At the r2SCAN+rVV10 level, a (103) slab of defect chalcopyrite zinc indium selenide shows a surface formation energy of 0.7 J/m².

According to the study of a defect (r2SCAN, against HSE06's band edges), chromium incorporated on the aluminum sublattice (Cr_Al) in monoclinic CuCdAlS3 in #8 has a defect formation enthalpy at mid-gap EF under the growth conditions most favourable to the defect of 0.69 eV.

According to r2SCAN, Mn2B3 in Cmcm (no spin) has a shear modulus of 138 GPa and a Young's modulus of elasticity of 361 GPa.

At the HSE06 level, AgCuHgSnSe4 in I-4 shows a calculated VBM–CBM gap of 0.3 eV.

As measured, Tm (P63/mmc) has a work function of 3.1 eV (polycrystal). According to r2SCAN, a (20-21) slab of hcp thulium has an electron work function of 3.3 eV.

According to r2SCAN+D4, a (301) slab of orthorhombic bismuth triselenide in #62 has a surface formation energy of 0.3 J/m².

According to r2SCAN, the (40-1) surface of Pd13Ga5 in C2/m has a surface formation energy of 1.5 J/m².

At the r2SCAN level, cubic PdCdSb in #216 shows a D_calc of 8.60 g/cc, a signed distance to the hull of all other phases (positive above) of -30 meV atom⁻¹, an atomization energy per atom of 2.94 eV atom⁻¹ and an electronic DOS g(EF) of 0.34 per eV per atom.

As measured, VN (B1 rock-salt, Fm-3m) has a density of 6.04 g/cm³ (directly measured, not X-ray). As measured, VN (rock-salt, Fm-3m) has a cohesive energy of 6.25 eV per atom. At the r2SCAN level, WC-type VN in P-6m2 shows a D_calc of 6.35 g/cc, a signed distance to the hull of all other phases (positive above) of -187 meV atom⁻¹, an atomization energy per atom of 6.07 eV atom⁻¹ and an electronic DOS g(EF) of 0.10 per eV per atom.

According to r2SCAN, a (101) slab of tetragonal Ti4Ni4Si7 in #139 (without spin polarization) has a surface formation energy of 2.0 J/m².

At the r2SCAN level, Zr4MoZn3 in Im-3m shows a magnetic moment per atom of 0.0 Bohr magnetons per atom.

According to r2SCAN, rhombohedral DyMo6Se8 in #148 has a bulk modulus K of 81 GPa.